DFT results

| Formula | Space group | Case | Functional | Result |
|---|---|---|---|---|
| NaHg2InS4 | I-42m | (001) surface | r2SCAN | specific surface energy 0.16 J m-2 |
| Bi$_{4}$PdO$_{6}$ | Fd$\bar{3}$m, no. 227 | - | r2SCAN | formation energy from the elements -1.02 eV/atom |